Calculated properties

crystal, space group, system, method, remark, result
vacancy of Te beside a vacancy of Te across the layer in free-standing monolayer 2H-MoTe2, -, -, HSE06, the defect holds the carrier little better than the perfect sheet does; such values missed their lab check, charge-state transition level (-/2-) referenced to the VBM 1.83 eV; charge-state transition level (-/2-) under the CBM -0.26 eV; CTL (-1/-2) w.r.t. vacuum -3.39 eV
HfZrO4, Cmmm, Ge on Zr's site, r²SCAN with HSE06 band edges + a polaron self-interaction correction, the host's gap may be too narrow, charge-state transition level (+/0) referenced to the VBM 0.73 eV; charge-state transition level (+/0) under the CBM 4.57 eV
3R-MoS2, -, tantalum interstitial defect (Ta_i), DD-RSH-CAM, "a lower state may be missing; spin-orbit coupling matters here, and is left out; a less sure level; may be too deep; less sure for a partly filled d or f shell; this method missed its lab check", charge-state transition level (+/0) referenced to the VBM 1.16 eV; charge-state transition level (+/0) under the CBM 0.22 eV
zinc-blende GaAs, F-43m, tantalum atom occupying a gallium lattice site (TaGa), DD-RSH-CAM, "spin-orbit coupling matters here, and is left out; less sure for a partly filled d or f shell; a charge may not be stable", charge-state transition level (2+/+) referenced to the VBM 0.15 eV; charge-state transition level (2+/+) under the CBM 1.42 eV
rutile TiO2, -, indium atom occupying a titanium lattice site (InTi), r²SCAN with HSE06 band edges + a polaron self-interaction correction, the host's gap is unsure; this method missed its lab check, charge-state transition level (0/-) referenced to the VBM 0.07 eV; charge-state transition level (0/-) under the CBM 3.31 eV
In3AlAs4, P-43m, "Ru on In's site, an ordered alloy", HSE06, "spin-orbit coupling matters here, and is left out; less sure for a partly filled d or f shell; a lower state may be missing", charge-state transition level (+/0) referenced to the VBM 0.59 eV; charge-state transition level (+/0) under the CBM 0.45 eV
monoclinic HfO2, P21/c, "selenium atom occupying an oxygen lattice site (SeO), O site type: 4 × Hf at mean 2.20 Å, spin polarization 0 μB at q = +4 and 1 μB at q = +3, metastable minimum used for q = +3", r2SCAN, it has rearranged away from the named sites; one charge is never the lowest (negative U); this method missed its lab check, charge-state transition level (4+/3+) referenced to the VBM 1.72 eV; charge-state transition level (4+/3+) under the CBM 2.86 eV
rhombohedral Bi2Te3, R-3m, fluorine interstitial defect (F_i), HSE06, "a lower state may be missing; spin-orbit coupling matters here, and is left out; this method missed its lab check", charge-state transition level (+/-) referenced to the VBM 0.28 eV; charge-state transition level (+/-) under the CBM 0.55 eV